Calculated properties

Formula  Space group  Functional  Bulk modulus [GPa]
columbite-type cadmium metaniobate  -  r2SCAN  143
Ti3Ga2N  P4132  r2SCAN  170
NaCu₇Sb₈F₄₈  Fm3̄m  r2SCAN  54
CaTi3N4  Pm-3m  r²SCAN+rVV10  244
Cs12Pb11CrBr24Cl12  P-1  r2SCAN  19
BaBi₂O₄  C2/m  r2SCAN  19
SrTi(BO₃)₂  R3̄  r2SCAN  120
CuHg2GaS4  I-4  r²SCAN+rVV10  74
Zr9C4O2  P-3c1  r2SCAN  181
Mn₁₃Al₄Sb₂Si₂O₂₈  C2/m  r²SCAN+U  143
Sr₁₅Ni₁₆TaO₄₈  P1  r²SCAN+U  85
Li5GeAs3  C2/c  r²SCAN+rVV10  38
Sr₃MoO₆  R3̄  r²SCAN+rVV10  111
Zr₆RuO  P1̄  r2SCAN  129
V₈Co  C2/m  r2SCAN  178
Mn₂AlCr₃Se₈  R3̄m  r²SCAN+rVV10  77